Simulation summary

[r2SCAN] Sc₃Hf₄TaN₈ (R-3m): nearest neighbours (Hf–N) = 2.23 Å, nearest neighbours (Sc–N) = 2.25 Å, nearest neighbours (Ta–N) = 2.25 Å
[r2SCAN+rVV10] BiBr₂Cl (C2/m): nearest neighbours (Bi–Cl) = 2.74 Å, nearest neighbours (Bi–Br) = 2.86 Å
[r2SCAN+U+rVV10] NiICl4 (C2/c): nearest neighbours (Ni–Cl) = 2.34 Å, nearest neighbours (I–Cl) = 2.48 Å
[r2SCAN] Mg₁₃Fe (C2/m): nearest neighbours (Mg–Fe) = 2.82 Å, nearest neighbours (Mg–Mg) = 2.92 Å